ordered InP0.5As0.5 [P-4m2], +4.5% strain along the [001] axis, no transverse cell relaxation / DFT (PBEsol) / wavenumber of the lowest-lying optical phonon at the Brillouin zone centre (negative if imaginary) 61.74 1/cm
Sc2CuO3S [P-6m2] / PET-OMat-S (machine-learned potential) / wavenumber of the lowest-lying optical phonon at the Brillouin zone centre (negative if imaginary) -32.66 1/cm
SnMg3Hf4O12 [Im-3] / MACE-MPA-0 (machine-learned potential) / wavenumber of the lowest-lying optical phonon at the Brillouin zone centre (negative if imaginary) -120.2 1/cm
ZrCo2H4 [I41/a] / MACE-MPA-0 (machine-learned potential) / wavenumber of the lowest-lying optical phonon at the Brillouin zone centre (negative if imaginary) 90.32 1/cm
Hg2MgTe3 [P3m1] / DFT (PBEsol) / wavenumber of the lowest-lying optical phonon at the Brillouin zone centre (negative if imaginary) 19.09 1/cm
K2AgGaF6 [Fm-3m], same cell size and shape as K2AgInF6 / PET-OMat-S+D3(BJ) (machine-learned potential) / wavenumber of the lowest-lying optical phonon at the Brillouin zone centre (negative if imaginary) -63.82 1/cm
BaSi2 (barium disilicide) [P4132], same cell size and shape as SrSi2 / DFT (PBE) / wavenumber of the lowest-lying optical phonon at the Brillouin zone centre (negative if imaginary) 63.55 1/cm
ordered ZnS0.5Se0.5 [P-4m2], uniaxial strain ε = -1% along [100] / Stillinger-Weber (force field) / wavenumber of the lowest-lying optical phonon at the Brillouin zone centre (negative if imaginary) 137.9 1/cm
W2SeO9 [P4/mmm] / PET-MAD-S 1.6 (machine-learned potential) / wavenumber of the lowest-lying optical phonon at the Brillouin zone centre (negative if imaginary) -263.5 1/cm
BaCdF4 [R-3m] / DFT (PBEsol) / wavenumber of the lowest-lying optical phonon at the Brillouin zone centre (negative if imaginary) 51.82 1/cm / mean clamped-ion dielectric constant 2.649
Pb2SSe [P4/mmm], +3% uniaxial strain along [001], other dimensions held / WC / wavenumber of the lowest-lying optical phonon at the Brillouin zone centre (negative if imaginary) -50.47 1/cm
ordered NiP0.5As0.5 [P-6m2] / DFT (PBEsol) / wavenumber of the lowest-lying optical phonon at the Brillouin zone centre (negative if imaginary) 111.3 1/cm
MgCdZnO3 [P3m1] / DFT (PBEsol) / wavenumber of the lowest-lying optical phonon at the Brillouin zone centre (negative if imaginary) 50.25 1/cm
ScAg [P4/nmm] / r2SCAN meta-GGA / wavenumber of the lowest-lying optical phonon at the Brillouin zone centre (negative if imaginary) 104.3 1/cm
zinc-blende CdTe [F-43m], -3% uniaxial strain along [111] / PET-MAD-S 1.6 (machine-learned potential) / wavenumber of the lowest-lying optical phonon at the Brillouin zone centre (negative if imaginary) 137.0 1/cm
CoCu [C2/m] / MACE-MPA-0 (machine-learned potential) / wavenumber of the lowest-lying optical phonon at the Brillouin zone centre (negative if imaginary) 116.4 1/cm